First-principles data

SevenNet-l3i5 (machine-learned potential) run on CoAl₃ [#221], +2.4% uniaxial strain along [111] finished: energy relative to the unstrained cell = 3.073 meV/atom, uniaxial stress, positive in tension = 3.001 GPa
DFT (PBEsol) run on MgCdHF₃ [#63], +1.5% biaxial strain in the (001) plane, other dimensions held finished: energy relative to the unstrained cell = 2.305 meV/atom, mean in-plane stress, positive in tension = 2.332 GPa
rev-vdW-DF2 run on WMoSeSTe₂ [#156], +4.5% biaxial strain in the (0001) plane (remark: doubtful) finished: energy relative to the unstrained cell = 48.35 meV/atom
non-SCC DFTB (tight binding) run on 4H-SiC, +1.5% biaxial strain in the (0001) plane finished: energy relative to the unstrained cell = 7.221 meV/atom, mean in-plane stress, positive in tension = 6.841 GPa
DFT (r2SCAN) run on cubic Laves phase Au₂Pb, -1% biaxial strain in the (001) plane finished: energy relative to the unstrained cell = 1.644 meV/atom, mean in-plane stress, positive in tension = -1.184 GPa
MACE-MPA-0 (machine-learned potential) run on GaSe, sheet, +3% uniaxial strain in its plane, at right angles to a shortest lattice vector, other dimensions held finished: energy relative to the unstrained cell = 5.905 meV/atom, uniaxial stress, positive in tension = 1.942 N/m
SevenNet-l3i5 (machine-learned potential) run on ordered Ga₀.₆₂₅Al₀.₃₇₅N [#8], +1.5% uniaxial strain along [001], other dimensions held finished: energy relative to the unstrained cell = 2.506 meV/atom, uniaxial stress, positive in tension = 4.705 GPa
EAM (force field) run on CuAl5 [P-3m1], -4.5% uniaxial strain along [0001] finished: energy relative to the unstrained cell = 8.288 meV/atom, uniaxial stress, positive in tension = -3.685 GPa
DFT (LDA) run on PtPdSe₂S₂ [#4], +1.5% uniaxial strain along [100] (remark: doubtful: it relaxed to a cell whose proportions differ from the given one's by over 8%) finished: energy relative to the unstrained cell = 1.301 meV/atom, uniaxial stress, positive in tension = 1.468 GPa
PET-OMat-S (machine-learned potential) run on ordered TiSi₀.₇₅Ge₀.₂₅ [#10], -1.2% biaxial strain in the (001) plane finished: energy relative to the unstrained cell = 2.258 meV/atom, mean in-plane stress, positive in tension = -2.029 GPa
DFT (r2SCAN) run on Ba₂ZrTiO₆ [#225], +2% biaxial strain in the (001) plane finished: energy relative to the unstrained cell = 11.31 meV/atom, mean in-plane stress, positive in tension = 6.330 GPa
SevenNet-0 (machine-learned potential) run on RbLaAsCl [R3m], +1% biaxial strain in the (0001) plane finished: energy relative to the unstrained cell = 1.340 meV/atom, mean in-plane stress, positive in tension = 0.548 GPa
SevenNet-l3i5 (machine-learned potential) run on AlBN₂ [#156], -0.8% biaxial strain in the (0001) plane finished: energy relative to the unstrained cell = 1.737 meV/atom, mean in-plane stress, positive in tension = -4.254 GPa
PBE+D3(BJ) run on α-SnO [#129], +1.5% biaxial strain in the (001) plane, other dimensions held finished: energy relative to the unstrained cell = 4.130 meV/atom, mean in-plane stress, positive in tension = 2.463 GPa
PET-OMat-S (machine-learned potential) run on NaBiTiSnO₆ [#146], -2% uniaxial strain along [11-20] finished: energy relative to the unstrained cell = 2.705 meV/atom, uniaxial stress, positive in tension = -3.336 GPa
MACE-MPA-0 (machine-learned potential) run on B2 NiAl [#221], +1.5% biaxial strain in the (001) plane, other dimensions held finished: energy relative to the unstrained cell = 5.823 meV/atom, mean in-plane stress, positive in tension = 4.975 GPa
rigid-ion Morse (force field) run on Ba₂SnTiO₆ [#225], -1% uniaxial strain along [001] finished: energy relative to the unstrained cell = 0.704 meV/atom, uniaxial stress, positive in tension = -1.704 GPa
Tersoff (force field) run on SiGe [R-3m], +1% uniaxial strain along [11-20] finished: energy relative to the unstrained cell = 0.945 meV/atom, uniaxial stress, positive in tension = 1.428 GPa
DFT (PBEsol) run on ordered W₀.₇₅Mo₀.₂₅ [#10], +1.5% uniaxial strain along [100], other dimensions held (remark: doubtful) finished: energy relative to the unstrained cell = 5.005 meV/atom
PBE+D3(BJ) run on ordered GaTe₀.₇₅Se₀.₂₅ [#156], +1.5% biaxial strain in the (0001) plane finished: energy relative to the unstrained cell = 3.149 meV/atom, mean in-plane stress, positive in tension = 1.238 GPa
r²SCAN+D3(BJ) run on Ga2PAs [P3m1], -2% biaxial strain in the (10-10) plane finished: energy relative to the unstrained cell = 10.60 meV/atom, mean in-plane stress, positive in tension = -4.038 GPa
MACE-MPA-0+D3(BJ) (machine-learned potential) run on α-TiNBr [Pmmn], -1.5% uniaxial strain along [001] finished: energy relative to the unstrained cell = 0.559 meV/atom, uniaxial stress, positive in tension = -0.686 GPa
DFT (PBEsol) run on Ca₂TiGeN₄ [#82], -3% uniaxial strain along [100] finished: energy relative to the unstrained cell = 4.871 meV/atom, uniaxial stress, positive in tension = -3.577 GPa
DFT (LDA) run on ordered Cd₀.₅Zn₀.₅O [#156], -1.5% biaxial strain in the (0001) plane finished: energy relative to the unstrained cell = 2.739 meV/atom, mean in-plane stress, positive in tension = -2.187 GPa